gaseous Sb(NHMe)3, name: tris(methylamido)antimony | ωB97M-V//ωB97X-D3(BJ) (remark: not checked against measurements; the ion is at best metastable) | EA (adiabatic) -0.39 eV | vertical detachment energy (VDE) of the anion 0.86 eV
ligand redistribution MoOF4(g) + SiH2I2(g) → MoOF3I(g) + SiH2FI(g) | ωB97X-D3(BJ) | transition-state entropy at 298 K and 1 bar relative to the separated reactants, singlet path -176.0 J/(mol K) | zero-point contribution to the transition-state enthalpy relative to the separated reactants, singlet path 2.0 kJ mol⁻¹
hexagonal La2O3 (space group P-3m1), N on O's site, net spin 1 μB at charge +2 and 0 μB at charge +1 | DD-r2SCAN (remark: one charge is never the lowest (negative U)) | ε(+1/+2) − E_v 2.56 eV | E_c − ε(+1/+2) 3.48 eV
Si(001)/SiO2/HfO2 stack, O atom (bonded to 1 P at 1.63 Å and 1 Si at 1.65 Å with an angle of 153°; bonded to the added P; at the Si/SiO2 interface at the channel's lower face) at a Si dangling bond (backed by two Si and one O) with P in place of the Si (charge 0; 0.4 Å into the Si from the Si/SiO2 interface at the channel's lower face) in a stack | HSE06 ΔSCF (remark: atoms' shifts narrowly missed their lab check; one small model of the interface) | O 1s XPS peak shift on the binding-energy scale, measured from the mean position inside the defect-free amorphous SiO2 covering the top of the channel -1.02 eV